{"compound": "triclinic Hf11O24Pd(-221) surface", "space_group": "P1", "method": "r2SCAN", "surface energy [J/m2]": 1.27}
{"compound": "tetragonal Ga4Rh3(201) surface", "space_group": "P4/mmm", "method": "r²SCAN+rVV10", "surface energy [J/m2]": 1.60}
{"compound": "monoclinic Cr2GeO5(31-4) surface", "space_group": "C2/c", "method": "r2SCAN", "surface energy [J/m2]": 1.49}
{"compound": "orthorhombic Hf6MnOs5(011) surface", "space_group": "Immm", "system": "no spin", "method": "r2SCAN", "surface energy [J/m2]": 3.00}
{"compound": "NaMoO3", "space_group": "Im-3", "system": "(111) surface", "method": "r2SCAN", "surface energy [J/m2]": 1.21}
{"compound": "rhombohedral KO3RbSn2(10-17) surface", "space_group": "R-3m", "method": "r2SCAN", "surface energy [J/m2]": 0.44}
{"compound": "tetragonal NiPt2Ta(213) surface", "space_group": "I4/mmm", "system": "no spin", "method": "r2SCAN", "surface energy [J/m2]": 2.61}
{"compound": "monoclinic Ag3Hg2Mg2Na2S14Tl5(40-1) surface", "space_group": "C2/m", "method": "r2SCAN", "remark": "perhaps lowered by a distortion", "surface energy [J/m2]": 0.38}
{"compound": "orthorhombic Ba6Bi2Ni(001) surface", "space_group": "Amm2", "method": "r2SCAN", "surface energy [J/m2]": 0.36}
{"compound": "AgNiO2", "space_group": "Pmmn", "system": "(101) surface", "method": "r2SCAN", "surface energy [J/m2]": 1.14}
{"compound": "α-Ga2O3(01-12) surface", "space_group": "R-3c", "method": "r²SCAN+rVV10", "surface energy [J/m2]": 1.78}
{"compound": "orthorhombic NiPtW(210) surface", "space_group": "Pnma", "system": "no spin", "method": "r2SCAN", "surface energy [J/m2]": 2.38}
{"compound": "tetragonal B6C3Ni6TbY2(114) surface", "space_group": "I4/mmm", "system": "no spin", "method": "r2SCAN", "surface energy [J/m2]": 1.78}
{"compound": "tetragonal Ge5O32Zr11(001) surface", "space_group": "P-4", "method": "PBEsol", "surface energy [J/m2]": 1.18}
{"compound": "Ca5Pb2O8", "space_group": "Immm", "system": "(013) surface", "method": "r2SCAN", "surface energy [J/m2]": 0.99}
{"compound": "Sr2CaF6", "space_group": "P3112", "system": "(2-1-11) surface", "method": "r²SCAN+rVV10", "surface energy [J/m2]": 0.54}
{"compound": "rhombohedral Ga2N3Ti4(01-15) surface", "space_group": "R-3m", "method": "r2SCAN", "surface energy [J/m2]": 1.69}
{"compound": "monoclinic B7F64GdSb8(011) surface", "space_group": "Pm", "method": "r²SCAN+rVV10", "remark": "perhaps lowered by a distortion", "surface energy [J/m2]": 0.11}
{"compound": "SrPb2V2O8", "space_group": "R-3m", "system": "(01-15) surface", "method": "r2SCAN", "remark": "perhaps lowered by a distortion", "surface energy [J/m2]": 0.42}
{"compound": "orthorhombic Ag2O3Si(001) surface", "space_group": "P2_12_12_1", "method": "r2SCAN", "surface energy [J/m2]": 0.73}
{"compound": "RbBa2VO5", "space_group": "I4/mcm", "system": "(112) surface", "method": "r2SCAN", "remark": "may be polar", "surface energy [J/m2]": 1.09}
{"compound": "Ni2ZrSn", "space_group": "Fm-3m", "system": "(110) surface, no spin", "method": "r2SCAN", "surface energy [J/m2]": 1.56}
{"compound": "trigonal C4MgOSi4(0001) surface", "space_group": "P3m1", "method": "r²SCAN+rVV10", "remark": "may be polar", "surface energy [J/m2]": 2.70}
{"compound": "monoclinic In5Ni2Zr4(20-1) surface", "space_group": "P2/m", "system": "no spin", "method": "r2SCAN", "surface energy [J/m2]": 1.28}
{"compound": "cubic Be4CuPt3(100) surface", "space_group": "Im-3m", "method": "r2SCAN", "surface energy [J/m2]": 1.75}
{"compound": "triclinic Hf7N10Sc(10-3) surface", "space_group": "P1", "method": "r2SCAN", "surface energy [J/m2]": 1.43}
{"compound": "hexagonal Te3TlW3(32-50) surface", "space_group": "P6_3/m", "method": "r²SCAN+rVV10", "surface energy [J/m2]": 0.32}
{"compound": "CaB6", "space_group": "Pm-3m", "system": "(110) surface", "method": "r2SCAN", "surface energy [J/m2]": 2.31}
{"compound": "LiAs3O8", "space_group": "P21/c", "system": "(101) surface", "method": "r2SCAN", "surface energy [J/m2]": 0.76}
{"compound": "trigonal BiCaLi7(10-10) surface", "space_group": "P3m1", "method": "r²SCAN+rVV10", "surface energy [J/m2]": 0.55}
{"compound": "Zr2AuN", "space_group": "Cmcm", "system": "(010) surface", "method": "r2SCAN", "surface energy [J/m2]": 1.73}
{"compound": "monoclinic H2K2SSe(111) surface", "space_group": "Pm", "method": "r²SCAN+rVV10", "surface energy [J/m2]": 0.25}